DFT results

When Mg$_{2}$Si$_{2}$SbPAs$_{2}$ (C2) is calculated with PET-OMAD-S (machine-learned potential), the G$_{Hill}$ is 25.44 GPa, the VRH-averaged elastic modulus E is 66.71 GPa, the VRH Poisson's ratio is 0.311, the speed of sound (longitudinal, polycrystalline) is 5.137 km s⁻¹, the polycrystalline shear wave velocity is 2.690 km s⁻¹ and the θ$_{D}$^el is 310.3 K.
We ran PBEsol+U+SOC on U$_{3}$O$_{8}$ (triuranium octoxide) (Cmmm) (relaxed from Cmmm) (remark: doubtful: the cells may be in different spin or electronic states, so their differences needn't come from the stated change) and found that its maximum atom-resolved spin moment is 0.672 Bohr magnetons and its magnitude of the largest atomic orbital magnetic moment is 1.080 Bohr magnetons.
When Ru$_{13}$Sn$_{3}$ (Pm$\bar{3}$m) (fixed Fe$_{13}$Sn$_{3}$ cell) is calculated with OFR2, the net spin moment is 0.24 μ_B/atom.
When Cr$_{2}$AsTe$_{6}$ (P$\bar{3}$1m) is calculated with SevenNet-l3i5 (machine-learned potential) (remark: doubtful: it relaxed to a cell whose proportions differ from the given one's by over 8%; without LO-TO splitting), the highest optical phonon frequency at Γ is 212 cm^-1.